First-principles data

trigonal Zn3BeS4 (P3m1, trigonal) | SCAN | hole mass (harmonic mean over directions) 0.526 m_e
monoclinic TiBa2OF6 (Cc, monoclinic), -3% uniaxial strain parallel to [010] | PBEsol (remark: doubtful) | hole mass (harmonic mean over directions) 1.550 m_e
trigonal Pb6SeTe5 (P-3m1, trigonal), +2% uniaxial strain parallel to [11-20] | r2SCAN | hole mass (harmonic mean over directions) 0.130 m_e | energy relative to the unstrained cell 2.054 meV/atom | uniaxial stress, positive in tension 0.981 GPa
trigonal GeBi2Sb2S7 (P-3m1, trigonal) | GLLB-SC | hole mass (harmonic mean over directions) 0.439 m_e